When Sb8Te3 [R-3m, rhombohedral] is calculated with r²SCAN+D4, the modulus of rigidity is 22 GPa and the tensile modulus is 55 GPa.
When MgNaAs [F-43m, cubic] is calculated with DFT-r2SCAN, the net magnetization is 0.00 μB per atom.
When PbBi4Te7 [P-3m1] is calculated with r²SCAN+rVV10, the density ρ is 7.69 g cm⁻³, the decomposition energy (negative if stable) is 1 meV per atom and the E_coh is 2.87 eV atom⁻¹. In experiments on PbBi4Te7 (P-3m1), the density is 7.91 g/cm³ (trigonal, X-ray density).
We ran r²SCAN+U on cryolite-type CrNa3F6 and found that its modulus of rigidity is 28 GPa and its tensile modulus is 72 GPa.
We ran DFT-r2SCAN on L12 ZrIr3 [Pm-3m] and found that its modulus of rigidity is 165 GPa and its tensile modulus is 416 GPa.
We ran DFT-HSE06 on Bi2MgTiO6 [R3] and found that its computed electronic band gap is 4.01 eV.
We ran DFT-r2SCAN on AlGa4Fe [I4/mcm, tetragonal] and found that its bulk modulus B_0 is 88 GPa.
We ran r²SCAN+rVV10 on Au2I3Cl [P-1, triclinic] and found that its ΔH_f is -0.12 eV atom⁻¹.
When Ta3Mg5N8 [R-3m, rhombohedral] is calculated with DFT-r2SCAN, the ΔH_f is -1.30 eV atom⁻¹.
We ran r²SCAN+rVV10 on BiKTe2 [R-3m, rhombohedral] and found that its ΔH_f is -0.73 eV atom⁻¹.
When Tc2VGe [Fm-3m, cubic] is calculated with DFT-r2SCAN, the density ρ is 9.69 g cm⁻³, the decomposition energy (negative if stable) is -38 meV per atom, the E_coh is 5.64 eV atom⁻¹ and the DOS at E_F is 0.47 per eV per atom.
We ran r²SCAN+rVV10 on walstromite (Ca2BaSi3O9) and found that its density ρ is 3.76 g cm⁻³, its decomposition energy (negative if stable) is -18 meV per atom and its E_coh is 6.44 eV atom⁻¹. Experimentally, it has a density of 3.67 g/cm³ (walstromite, given as specific gravity).
When Al4FeMn3 [P4/mmm, tetragonal] is calculated with DFT-r2SCAN, the density ρ is 5.01 g cm⁻³, the decomposition energy (negative if stable) is 14 meV per atom, the E_coh is 3.88 eV atom⁻¹ and the DOS at E_F is 0.49 per eV per atom.
We ran DFT-r2SCAN on BiCu3Mn4O12 [Im-3] and found that its ΔH_f is -1.56 eV atom⁻¹.
We ran DFT-r2SCAN on AlMnHf [Cmcm, orthorhombic] and found that its ΔH_f is -0.41 eV atom⁻¹.
When AlNi5Fe2 [I4/mmm, tetragonal] is calculated with DFT-r2SCAN, the ΔH_f is -0.24 eV atom⁻¹.
We ran DFT-r2SCAN on NiCuAl [Cmcm] and found that its density ρ is 7.07 g cm⁻³, its decomposition energy (negative if stable) is 37 meV per atom, its E_coh is 4.46 eV atom⁻¹ and its DOS at E_F is 0.26 per eV per atom.
We ran r²SCAN+U on VMg2O3 [P-3m1, trigonal] and found that its maximum local magnetic moment is 2.18 μB, its saturation magnetic polarisation J_s is 0.00 T and its ferromagnetic stabilization energy relative to the lowest competing magnetic order is -272 meV per magnetic atom.
When Fe4MnSi3 [Amm2, orthorhombic] is calculated with DFT-r2SCAN, the average volume per atom is 11.6 Å³ per atom.
We ran DFT-HSE06 on GeI3 [Pnma, orthorhombic] and found that its computed direct band gap is 2.75 eV.
We ran DFT-r2SCAN on Co4Fe5 [I4/mmm, tetragonal] and found that its density ρ is 8.29 g cm⁻³, its decomposition energy (negative if stable) is 6 meV per atom, its E_coh is 4.89 eV atom⁻¹ and its DOS at E_F is 0.33 per eV per atom.
We ran DFT-PBEsol on a (10-12) slab of Rh3Zr2Hf [P-3m1, trigonal] and found that its surface formation energy is 1.61 J/m2.
When the (010) surface of Ti3Bi [Cmcm] is calculated with DFT-r2SCAN, the surface formation energy is 0.86 J/m2.
We ran r²SCAN+rVV10 on TlCu(CO3)(OH) [P63/m, hexagonal] and found that its density ρ is 5.64 g cm⁻³, its decomposition energy (negative if stable) is 14 meV per atom and its E_coh is 4.63 eV atom⁻¹.